tetragonal intermetallic SrCd₂Ga₂ (I4/mmm)
functional: DFT (r2SCAN)
optical dielectric constant (real part, 633 nm): 5.3
ε2 at 633 nm: 14

tetragonal intermetallic AuZn₄ (I4/m)
functional: DFT (r2SCAN)
imaginary part of the dielectric constant due to interband transitions at 3 eV: 7.7
imaginary part of the dielectric constant due to interband transitions at 5 eV: 3.0

Y2PtB10 (Pbam)
functional: DFT (r2SCAN)
calculated Eg^SOC: 0.00 eV

hexagonal C₂InSbSc₄ (P6̄m2)
functional: DFT (r2SCAN)
incompressibility: 98 GPa

trigonal H₃ISr₂ (P3̄m1)
functional: DFT (r2SCAN)
hole effective mass mh* in the (001) plane: 0.28 mₑ
hole effective mass along [001]: 5.9 mₑ

BaMgSi (P4/nmm)
functional: DFT (r2SCAN)
mean net atomic charge of Ba from Bader analysis: 1.14 e
mean net atomic charge of Mg from Bader analysis: 1.48 e
mean net atomic charge of Si from Bader analysis: -2.63 e

triclinic C₃₀H₃₅N₃O₄ (P1)
functional: r²SCAN+rVV10 shifted to the HSE06 gap
direct absorption onset at α = 1 μm⁻¹: 4.42 eV
calculated onset–gap separation (E_onset − E_gap): 0.03 eV
direct absorption onset at α = 10 μm⁻¹: 4.48 eV
direct absorption coefficient at 589 nm: 0.00 per μm
ideal solar cell efficiency for a 0.5 μm thick absorber with direct absorption only: 0.0 %

KSr2LaSe4 (P2/m)
functional: r²SCAN+rVV10
mean Bader atomic volume of potassium: 19.5 Å³
mean Bader atomic volume of strontium: 19.7 Å³
mean Bader atomic volume of lanthanum: 22.9 Å³
mean Bader atomic volume of selenium: 40.7 Å³